Within DFT-r2SCAN, YCu2 (Imma) is found to have a L* value of 83, an a* coordinate in CIELAB color space of 7, a CIELAB yellow-blue coordinate b* of 15 and a C* of 17.